{"formula": "Cd3Pb3S5Se", "sg": "P3m1", "xc": "DFT-PBE", "remark": "doubtful: it includes the strain energy of another functional's geometry", "energy of formation [eV/atom]": -0.5}
{"formula": "ZrPtNi2Si4", "sg": "Pm", "xc": "DFT-r2SCAN", "energy of formation [eV/atom]": -0.5}
{"formula": "silver aluminum selenide", "sg": "Pm", "xc": "PET-MAD-S 1.6 (machine-learned potential)", "energy of formation [eV/atom]": -0.3}
{"formula": "MoNi", "sg": "P4/mmm", "xc": "MACE-MPA-0 (machine-learned potential)", "energy of formation [eV/atom]": 0.1}
{"formula": "GeHf3O8", "sg": "C2", "xc": "SevenNet-0 (machine-learned potential)", "energy of formation [eV/atom]": -2.9}
{"formula": "Pb4SnSe5", "sg": "I4/mmm", "xc": "SevenNet-l3i5 (machine-learned potential)", "energy of formation [eV/atom]": -0.5}
{"formula": "Hf2TiC3", "sg": "P-3m1", "xc": "LAK", "remark": "doubtful: it includes the strain energy of another functional's geometry", "energy of formation [eV/atom]": -1.0}
{"formula": "molybdenum phosphide", "sg": "P6_3/mmc", "xc": "DFT-PBE", "energy of formation [eV/atom]": -0.6}